Simulation summary

According to HSE06 (partly with r2SCAN force constants) + T-matrix and Boltzmann transport, Na substituting for C (Na_C) in 4H-SiC (P6_3mc) (polytype 4H, h site, charge q = +3, relaxed off-site into a configuration resembling Na_i–V_C, free-carrier scattering omitted, defect density 1e20/cm³) (remark: the same calculation in r2SCAN missed its lab check on dopants that give free carriers; from a small supercell, whose images affect the defect strongly) has a mean rate of pure mass-difference scattering of phonons by defects at 2 THz of 0.011 ns⁻¹, a mean rate of pure mass-difference scattering of phonons by defects at 3 THz of 0.058 ns⁻¹, a mean rate of pure mass-difference scattering of phonons by defects at 4 THz of 0.19 ns⁻¹, a mean rate of pure mass-difference scattering of phonons by defects at 6 THz of 1.2 ns⁻¹, a mean rate of pure mass-difference scattering of phonons by defects at 8 THz of 7.3 ns⁻¹ and a mean rate of pure mass-difference scattering of phonons by defects at 12 THz of 6.1 ns⁻¹.